Task: estimate the r²SCAN+rVV10 result for a freestanding (011)-oriented nonpolar Pbcn HfO₂ thin film with a thickness of 8 cation layers (planes indexed using lattice constants 4.9, 5.7, 5.2 Å, after adsorption of 3 H₂O on each face of the 38 Å² cell) (remark: not checked against measurements).
Answer: relative change in interlayer spacing from the bulk value for cation layers 1 and 2 (layer 1 at the surface, mean of the two faces) -0.9 %, relative change in interlayer spacing from the bulk value for cation layers 2 and 3 (layer 1 at the surface, mean of the two faces) 1.0 %, relative change in interlayer spacing from the bulk value for cation layers 3 and 4 (layer 1 at the surface, mean of the two faces) 0.4 % and relative change in interlayer spacing from the bulk value for cation layers 4 and 5 (layer 1 at the surface, mean of the two faces) -0.4 %

Q: What does r²SCAN+rVV10 give for a free-standing (10-10) film of 12 cation layers cut from α (corundum, R-3c) Al2O3 (indexed on a 4.8 × 4.8 × 13.0 Å cell, with 2 × (O replaced by 2 F) on each face per 62 Å² cell) (remark: not checked against measurements)?
A: The relative change in interlayer spacing from the bulk value for cation layers 1 and 2 (layer 1 at the surface, mean of the two faces) is -3.1 %, the relative change in interlayer spacing from the bulk value for cation layers 2 and 3 (layer 1 at the surface, mean of the two faces) is 3.8 %, the relative change in interlayer spacing from the bulk value for cation layers 3 and 4 (layer 1 at the surface, mean of the two faces) is -1.5 %, the relative change in interlayer spacing from the bulk value for cation layers 4 and 5 (layer 1 at the surface, mean of the two faces) is 0.6 %, the relative change in interlayer spacing from the bulk value for cation layers 5 and 6 (layer 1 at the surface, mean of the two faces) is -0.4 % and the relative change in interlayer spacing from the bulk value for cation layers 6 and 7 (layer 1 at the surface, mean of the two faces) is 0.3 %.

Q: What does r²SCAN+rVV10 give for a slab model of the antipolar orthorhombic Pbca Hf₀.₅Zr₀.₅O₂ (011) surface (free-standing, 12 cation layers) (10.0 x 5.2 x 5.1 Å reference cell for hkl, interleaved Hf and Zr planes, uncovered surfaces) (remark: this method missed its lab check)?
A: The expansion (+) or contraction (−) of the 1–2 cation layer spacing relative to bulk (numbering starts at the face with the higher vacuum level) is -10.8 %, the expansion (+) or contraction (−) of the 2–3 cation layer spacing relative to bulk (numbering starts at the face with the higher vacuum level) is 3.7 %, the expansion (+) or contraction (−) of the 3–4 cation layer spacing relative to bulk (numbering starts at the face with the higher vacuum level) is 0.0 %, the expansion (+) or contraction (−) of the 4–5 cation layer spacing relative to bulk (numbering starts at the face with the higher vacuum level) is 0.0 %, the expansion (+) or contraction (−) of the 5–6 cation layer spacing relative to bulk (numbering starts at the face with the higher vacuum level) is -0.3 % and the expansion (+) or contraction (−) of the 6–7 cation layer spacing relative to bulk (numbering starts at the face with the higher vacuum level) is 0.2 %.